rev-vdW-DF2 gives CH3N(C)CHCO adsorbed on Co(0001) a minimum adsorbate–surface C–Co distance of 1.87 Å, a minimum adsorbate–surface O–Co distance of 2.08 Å, a longest C-N bond length in the adsorbate of 1.46 Å, a d_C–C of the adsorbed species of 1.39 Å and a C–O bond length in the adsorbate of 1.34 Å.